First-principles data

WNbGe2Si2, (100)-oriented slab, roughly 12 angstroms thick, using the ordered phase's crystallographic axes, outermost germanium atoms replaced by platinum by PBEsol -> average nearest-neighbor distance 2.631 Å, vertical distance between the top and bottom atoms 11.05 Å, d_NN between a substituted site and the rest of the film 2.658 Å
trigonal Zn3SSeTe (11-20) (P3m1), t_film = 4.1 Å by PBE -> average nearest-neighbor distance 2.373 Å, film thickness measured between the outermost atomic centers 2.924 Å, shortest interatomic contact 2.270 Å
LiI, (110) film, about 10 Å thick, with Na for the outermost Li by PBEsol -> average nearest-neighbor distance 2.939 Å, vertical distance between the top and bottom atoms 8.721 Å, d_NN between a substituted site and the rest of the film 2.955 Å
rhombohedral CdLi4P2 (11-20) (R-3m), t_film = 4.4 Å by PBE -> average nearest-neighbor distance 2.406 Å, film thickness measured between the outermost atomic centers 2.110 Å
hexagonal PdBi (10-10) (P63/mmc), t_film = 11.1 Å by PBEsol -> average nearest-neighbor distance 2.789 Å, film thickness measured between the outermost atomic centers 9.490 Å, shortest interatomic contact 2.777 Å
ScNb2VB4 (Amm2), (010) surface, 5.0 Å film by PBE -> average nearest-neighbor distance 2.035 Å, film thickness measured between the outermost atomic centers 3.737 Å, shortest interatomic contact 1.732 Å
tetragonal HgNi2Si (110) (P4/mmm), t_film = 16.1 Å by PBE -> average nearest-neighbor distance 2.456 Å, film thickness measured between the outermost atomic centers 14.96 Å, shortest interatomic contact 2.298 Å
TiSi2, (100) film, about 7 Å thick, with Zr for the outermost Ti by PBEsol -> average nearest-neighbor distance 2.493 Å, vertical distance between the top and bottom atoms 6.196 Å, d_NN between a substituted site and the rest of the film 2.598 Å
MoSeTe (P21/m), sheet, 2 layers by PBE+D3(BJ) -> average nearest-neighbor distance 2.607 Å, vertical distance between the top and bottom atoms 10.34 Å, mean spacing of neighbouring layers 6.611 Å
monoclinic Ni5Pd2 (100) (C2/m), t_film = 12.5 Å by LDA -> average nearest-neighbor distance 2.411 Å, film thickness measured between the outermost atomic centers 11.32 Å, shortest interatomic contact 2.312 Å
Hf2TiN3 (P-3m1), (10-10) surface, 5.4 Å film by PBEsol -> average nearest-neighbor distance 2.022 Å, film thickness measured between the outermost atomic centers 4.200 Å, shortest interatomic contact 1.917 Å
trigonal Zr2HfN3 (10-10) (P-3m1), t_film = 5.5 Å by PBEsol -> average nearest-neighbor distance 2.072 Å, film thickness measured between the outermost atomic centers 4.239 Å, shortest interatomic contact 2.032 Å
Al4P3As (R3m), (11-20) surface, 9.8 Å film by PBE -> average nearest-neighbor distance 2.369 Å, film thickness measured between the outermost atomic centers 8.581 Å, shortest interatomic contact 2.328 Å
W, (001) film, about 14 Å thick, with Mo for the outermost W by PBE -> average nearest-neighbor distance 2.704 Å, vertical distance between the top and bottom atoms 12.38 Å, d_NN between a substituted site and the rest of the film 2.650 Å
rhombohedral SnZnN2 (11-20) (R3m), t_film = 6.8 Å by PBE -> average nearest-neighbor distance 1.996 Å, film thickness measured between the outermost atomic centers 5.296 Å, shortest interatomic contact 1.938 Å
full-Heusler Co2FeGe (110), t_film = 4.1 Å by PBE -> average nearest-neighbor distance 2.388 Å, film thickness measured between the outermost atomic centers 2.298 Å, shortest interatomic contact 2.361 Å
rhombohedral BiSnSbTe4 (R3m), isolated sheet, 1-layer slab by rev-vdW-DF2 -> average nearest-neighbor distance 3.094 Å, vertical distance between the top and bottom atoms 11.24 Å, a-axis lattice constant 4.381 Å
B2 TiZn (Pm-3m), (110) surface, 11.0 Å film by PBEsol -> average nearest-neighbor distance 2.683 Å, film thickness measured between the outermost atomic centers 8.800 Å, shortest interatomic contact 2.683 Å
B2 RuAl (Pm-3m), (110) surface, 16.8 Å film by r2SCAN -> average nearest-neighbor distance 2.575 Å, film thickness measured between the outermost atomic centers 14.76 Å, shortest interatomic contact 2.563 Å
tetragonal CuO (101) (P42/mmc), t_film = 5.0 Å by PBEsol -> average nearest-neighbor distance 1.837 Å, film thickness measured between the outermost atomic centers 3.484 Å, shortest interatomic contact 1.812 Å
SnIn, (010)-oriented slab, ~10 Å thick ({110} of the parent cubic lattice), outermost In replaced by Cd by PBEsol -> average nearest-neighbor distance 3.054 Å, vertical distance between the top and bottom atoms 7.817 Å, d_NN between a substituted site and the rest of the film 3.007 Å
orthorhombic Al3Sb2P (100) (Cmc21), t_film = 12.5 Å by PBEsol -> average nearest-neighbor distance 2.465 Å, film thickness measured between the outermost atomic centers 10.84 Å, shortest interatomic contact 2.360 Å
orthorhombic ordered Hf0.25Zr0.5Ti0.25O2 (010) (Cmmm), t_film = 10.3 Å by r2SCAN -> average nearest-neighbor distance 1.988 Å, film thickness measured between the outermost atomic centers 9.302 Å, shortest interatomic contact 1.801 Å
Mo4Se4TeS3, sheet by PBE -> average nearest-neighbor distance 2.520 Å, vertical distance between the top and bottom atoms 3.772 Å, a-axis lattice constant 6.532 Å, cell length b 11.77 Å, mean Te–neighbor distance (3 nearest neighbors) 2.791 Å, mean S–neighbor distance (3 nearest neighbors) 2.500 Å
TiPdSi2 (Pmc21), (010) surface, 4.8 Å film by PBEsol -> average nearest-neighbor distance 2.411 Å, film thickness measured between the outermost atomic centers 3.965 Å, shortest interatomic contact 2.350 Å
orthorhombic FeSe2 (010), t_film = 5.8 Å by PBE (remark: doubtful) -> average nearest-neighbor distance 2.306 Å, film thickness measured between the outermost atomic centers 4.553 Å, shortest interatomic contact 2.277 Å
alpha-VSr2O4 (001) (I4/mmm), t_film = 19.2 Å by PBE -> average nearest-neighbor distance 2.120 Å, film thickness measured between the outermost atomic centers 16.73 Å, shortest interatomic contact 1.913 Å
B20 NiSi (001) (P213), t_film = 8.9 Å by r2SCAN -> average nearest-neighbor distance 2.307 Å, film thickness measured between the outermost atomic centers 7.628 Å, shortest interatomic contact 2.254 Å
tetragonal MgNa4Te2Cl2 (100) (I4/mmm), t_film = 11.8 Å by PBE -> average nearest-neighbor distance 2.764 Å, film thickness measured between the outermost atomic centers 9.591 Å, shortest interatomic contact 2.587 Å
monoclinic ordered MoS0.5Se1.5 (Cm), isolated sheet, 2L by PBE+D3(BJ) -> average nearest-neighbor distance 2.464 Å, vertical distance between the top and bottom atoms 9.714 Å, mean spacing of neighbouring layers 6.310 Å
monoclinic NbHfNO3 (100) (P21), t_film = 5.0 Å by r2SCAN -> average nearest-neighbor distance 1.947 Å, film thickness measured between the outermost atomic centers 4.239 Å, shortest interatomic contact 1.843 Å
orthorhombic Ta3Hf (010) (Cmmm), t_film = 4.7 Å by PBEsol -> average nearest-neighbor distance 2.740 Å, film thickness measured between the outermost atomic centers 2.425 Å, shortest interatomic contact 2.660 Å